Crystal, Space group, System, Theory, Remark, Formation energy [eV]
CdZn3Sn2O8, R-3m, "neutral Zn vacancy, 28-atom cell, from the pure elements", DFT-r2SCAN, -, 6.4
CaLa2Pd2, P4/mbm, "neutral Ca interstitial, 30-atom cell, from the pure elements", DFT-PBEsol, -, 2.5
RuCu₂Al₃, P4/mmm, "neutral C at an interstitial site (Cᵢ), 24-atom cell, from the pure elements", vdW-DF3-opt2, doubtful: it includes the strain energy of another functional's geometry, 2.8
ZrReS₄, -, "neutral S vacancy (V_S) (site 2 of 3) in a sheet, 36-atom cell, from the pure elements", DFT-PBEsol, -, 2.9
TiPd₉Te₂, P4/mmm, "neutral Ti antisite on the Te site (Ti_Te), 24-atom cell, from the pure elements", DFT-PBEsol, -, -1.6
RaGa₂SiSe₆, P1, "neutral Se vacancy (V_Se) (site 5 of 6), 30-atom cell, from the pure elements", DFT-r2SCAN, -, 2.1
Ga₄Al₃P₇, Imm2, "neutral Al vacancy (V_Al) (site 2 of 2), 28-atom cell, from the pure elements", DFT-r2SCAN, -, 5.3
Cu2ZnSnSeTe3, Cm, "neutral Sn vacancy, 32-atom cell, from the pure elements", DFT-r2SCAN, -, 2.3